Calculated properties

| formula | system | theory | shortest bond from adsorbate C to surface Mo [Å] | shortest bond from adsorbate O to surface Mo [Å] | C-H bond length within the adsorbate [Å] | C-O bond length within the adsorbate [Å] |
|---|---|---|---|---|---|---|
| HCO(ads) on O-precovered Mo(110) with an O areal density of 6.2 × 10^14 cm⁻² | slab area 1.12 × 10⁻¹⁴ cm² per cell | rev-vdW-DF2 | 2.14 | 2.08 | 1.10 | 1.39 |